{"formula": "alpha-quartz SiO2", "sg": "P3221", "case": "Tc on Si's site, charge 0, spin 1/2, about C2 symmetry, nucleus: Tc with 4 O at 1.85 to 1.86 Å, part of the defect and with the most spin", "xc": "DD-PBE0 on HSE06 geometries", "remark": "not checked against measurements; the ground state is unsure", "quadrupole coupling eQVzz/h of ⁹⁹Tc [MHz]": -6.77}
{"formula": "HfO2", "sg": "Pca21", "case": "Sc on Hf's site next to Si on Hf's site, charge 0, spin 1/2, about C1 symmetry, nucleus: Hf with 7 O at 2.03 to 2.29 Å, 4.77 Å from the atom with the most spin", "xc": "PBEsol on HSE06 geometries", "remark": "a lower, rearranged state exists; the electron may be partly the host's own; the isotropic part lacks core polarization", "isotropic ¹⁷⁷Hf hyperfine coupling a [MHz]": 2.20, "axial ¹⁷⁷Hf hyperfine coupling b (A∥ = a + 2b) [MHz]": 0.51}
{"formula": "GaN(10-10) with coadsorbed NH2 and H, one on each first-layer Ga and N atom, respectively", "case": "surface N atom (bonded to 2 H, and to O of the adsorbate; donating an H bond to N; 1.8 Å above the adsorbate-free surface's top heavy atom) beside reacted O3 (split into H2NO (with NH2 from the slab, with no bond to the surface) and O2 (on Ga)), coverage 1.01 per nm²", "xc": "r2SCAN on r2SCAN+rVV10 geometries", "remark": "other products may be lower; less sure, as electrons probably drifted into a level that the hole pulls down", "Bader charge of N (with the core hole, counting its charge) [e]": -0.71}
{"formula": "amorphous In-Ga-O with In:Ga = 1:1", "case": "Ga atom (bonded to 5 O at 1.86 to 2.05 Å), defect-free, quenched sample 5", "xc": "r2SCAN with semicore states", "remark": "such values missed their lab check; a learned potential made the glass", "quadrupole coupling C_Q of ⁷¹Ga [MHz]": -15.2}